crystal  symmetry  case  theory  volume per atom [A^3/atom]
Be₅MgN₄  #186  -  HSE06  7.2
Zn₆Ru  #225  no spin  r2SCAN  14.9
AuAg₆Li  #225  -  r2SCAN  17.0
Li2BiInS4  P2/c  -  r2SCAN  20.3